{"compound": "amorphous In-Zn-O with In:Zn = 1:1", "system": "Zn atom (bonded to 4 O; 3.67 Å from the defect) at an O vacancy holding one H (charge -1; as H on metal; the missing O was bonded to 1 In and 2 Zn; nearest metals Zn at 1.8 Å, In at 2.4 Å, Zn at 2.4 Å, In at 3.4 Å and Zn at 3.7 Å)", "method": "r²SCAN", "remark": "not checked against measurements; a learned potential made the glass; it may ionize in a larger cell; metals trap two of the electrons, and in HSE06 such forms are almost never as stable as charge +1; without the cell's charged background, about 0.2 eV higher per unit of positive charge; with the core hole its sign may differ", "Zn 1s binding energy shift in the initial-state approximation, relative to the Zn mean in the pristine film [eV]": -0.14, "Zn 1s binding energy shift without final-state effects, relative to the same atom in the absence of the defect [eV]": -0.31}
{"compound": "amorphous oxide with a metal composition of In:Ga:Zn = 5:1:6", "system": "Zn atom (bonded to 5 O; 3.38 Å from the defect) at interstitial H (charge -1; as H on metal; nearest metals Zn at 1.6 Å, In at 2.0 Å, In at 3.3 Å, In at 3.3 Å and Zn at 3.4 Å)", "method": "r²SCAN", "remark": "not checked against measurements; a learned potential made the glass; usually not the lowest form at this charge; without the cell's charged background, about 0.2 eV higher per unit of positive charge; with the core hole its sign may differ", "Zn 1s binding energy shift in the initial-state approximation, relative to the Zn mean in the pristine film [eV]": -0.01, "Zn 1s binding energy shift without final-state effects, relative to the same atom in the absence of the defect [eV]": 0.01}
{"compound": "amorphous oxide with a metal composition of In:Ga:Zn = 1:1:2", "system": "Zn atom (bonded to 4 O; 3.07 Å from the defect) at interstitial H (charge +1; as a hydroxyl; nearest metals Zn at 2.3 Å, Zn at 2.4 Å, Ga at 2.8 Å, Zn at 3.1 Å and Ga at 3.2 Å)", "method": "r²SCAN", "remark": "not checked against measurements; a learned potential made the glass; without the cell's charged background, about 0.2 eV higher per unit of positive charge; with the core hole its sign may differ", "Zn 1s binding energy shift in the initial-state approximation, relative to the Zn mean in the pristine film [eV]": 0.40, "Zn 1s binding energy shift without final-state effects, relative to the same atom in the absence of the defect [eV]": 0.11}
{"compound": "amorphous oxide with a metal composition of In:Ga:Zn = 5:1:3", "system": "Zn atom (bonded to 5 O; to 4 O without the defect; 2.74 Å from the defect) at interstitial H (charge +1; as a hydroxyl; nearest metals In at 2.5 Å, In at 2.6 Å, Zn at 2.6 Å, In at 2.7 Å and Zn at 2.7 Å)", "method": "r²SCAN", "remark": "not checked against measurements; a learned potential made the glass; without the cell's charged background, about 0.2 eV higher per unit of positive charge; with the core hole its sign may differ", "Zn 1s binding energy shift in the initial-state approximation, relative to the Zn mean in the pristine film [eV]": 0.12, "Zn 1s binding energy shift without final-state effects, relative to the same atom in the absence of the defect [eV]": -0.30}